1. Ag3O4 [P21/c]: DFT (r2SCAN) absorption of a small sphere in water (400 to 700 nm) 13 μm²/μm³, absorption of a small sphere in water (700 to 1350 nm) 3.3 μm²/μm³
2. MgZnIn14 [P4/mmm]: DFT (r2SCAN) absorption of a small sphere in water (400 to 700 nm) 3.1 μm²/μm³, absorption of a small sphere in water (700 to 1350 nm) 0.88 μm²/μm³